Simulation summary

When a sheet of boron nitride (BN) (space group P-6m2) (3 ML) is calculated with LDA, the E_vac − E_VBM is 6.17 eV.